First-principles data

Crystal & Symmetry & System & Functional & Remark & Shear stress [GPa] \\
\hline
orthorhombic MoTa$_{2}$O$_{8}$ & Cmm2 & applied [010]–[001] shear of +4.5% & SCAN & - & 2.356 \\
cubic In$_{2}$Au & Fm$\bar{3}$m & applied [001]–[110] shear of +5.4% & DFT-r2SCAN & - & 1.482 \\
cubic AlRu$_{7}$ & Fm$\bar{3}$m & applied [110]–[001] shear of +4.5% & DFT-r2SCAN & - & 8.224 \\
C2H4S2 & Pna21 & +0.75% shear strain between [010] and [100] & r2SCAN+D4 & - & 0.018 \\
trigonal Sn$_{5}$C$_{3}$Ge$_{2}$ & P3m1 & applied [1$\bar{1}$00]–[11$\bar{2}$0] shear of +2.25% & DFT-PBEsol & - & 1.067 \\
URuGa5 & P4/mmm & +3.6% shear strain between [110] and [001] & DFT-r2SCAN & not the ground state; doubtful & 2.728 \\
Ga2NSb & P3m1 & +1.5% shear strain between [1-100] and [0001] & DFT-PBEsol & - & 0.141 \\
monoclinic Nb$_{13}$LiO$_{33}$ & C2/m & applied [100]–[010] shear of +0.75% & PET-OMat-S+D3(BJ) (machine-learned potential) & - & 0.102 \\
K2NiF4-type NiLa$_{2}$O$_{4}$ & - & applied [100]–[001] shear of +1.8% & BEEF-vdW & not the ground state; doubtful & 1.042 \\
monoclinic ordered Hf$_{0.5}$Ti$_{0.5}$S$_{0.5}$SeTe$_{0.5}$ & Pm & applied [001]–[010] shear of +2.25% & r2SCAN+D3(BJ) & - & 0.903 \\